crystal & symmetry & case & method & result \\
\hline
Ir & Fm-3m & solute Ru on the (111) surface, unreconstructed, with the B step (close-packed, with a triangular microfacet), on the vicinal (332) surface with terraces 12.5 Å wide, one Ru per 8.1 Å of step, with Ru in place of a top-layer Ir atom at the step's foot & DFT (PBEsol) & z − z(unrelaxed step edge) -2.17 Å; in-plane offset Δx from the unrelaxed step edge in the step-down direction 0.82 Å; minimum Ru-Ir distance 2.63 Å \\
Cu & Fm-3m & solute Bi on the (111) surface, unreconstructed, with the B step (close-packed, with a triangular microfacet), on the vicinal (332) surface with terraces 11.7 Å wide, one Bi per 7.6 Å of step, with Bi in place of a step-edge Cu atom & DFT (PBEsol) & z − z(unrelaxed step edge) 0.40 Å; in-plane offset Δx from the unrelaxed step edge in the step-down direction 0.21 Å; minimum Bi-Cu distance 2.65 Å \\
Co & Fm$\bar{3}$m & adsorbed H* on the (111) facet, hcp-hollow H at the step of (332) (unreconstructed, 11.3 Å terraces, close-packed B steps with triangular microfacets), 1 H/7.3 Å of step, H–Co coordination 2 (terrace) + 1 (step edge) & DFT (PBEsol) & z − z(unrelaxed step edge) 0.98 Å; in-plane offset Δx from the unrelaxed step edge in the step-down direction -1.45 Å; minimum H-Co distance 1.73 Å \\